{"formula": "SnAuHo", "sg": "No. 216", "case": "+3% biaxial strain in the (001) plane, other dimensions held", "xc": "PBEsol", "average nearest-neighbor distance [Å]": 2.946, "min. Sn–1NN distance [Å]": 2.946, "maximum distance from Sn to its first-shell neighbors [Å]": 2.946}
{"formula": "ordered Sn0.3Si0.7", "sg": "No. 160", "case": "+1.5% biaxial strain in the (0001) plane, other dimensions held", "xc": "PBEsol", "average nearest-neighbor distance [Å]": 2.475, "min. Sn–1NN distance [Å]": 2.564, "maximum distance from Sn to its first-shell neighbors [Å]": 2.614}
{"formula": "ZnSnO2", "sg": "No. 156", "xc": "PBEsol", "average nearest-neighbor distance [Å]": 2.062, "a [Å]": 3.296, "c lattice constant [Å]": 18.90, "mean bond length between the Sn site and its 4 nearest neighbours [Å]": 2.336}
{"formula": "ZnGeN2", "sg": "R3m", "case": "+1.6% biaxial strain in the (0001) plane, other dimensions held", "xc": "PBEsol", "average nearest-neighbor distance [Å]": 1.889, "min. N–1NN distance [Å]": 1.789, "maximum distance from N to its first-shell neighbors [Å]": 2.100}